[transition-state theory on optB88-vdW//r2SCAN+rVV10] a-SiO2 (4.1 OH/nm²), reaction MoOF4 → MoOF3* + F* (opening one of the surface's Si-O bonds), 1.45 nm² cell, gas at 10 Pa (remark: r2SCAN+rVV10 missed its lab check on sticking probabilities; one patch of a glass that a learned potential made; the slab has a lower form; with estimated vibrations): log10 of the rate constant of the reaction from the adsorbed state in s⁻¹ (250 °C) = 5.9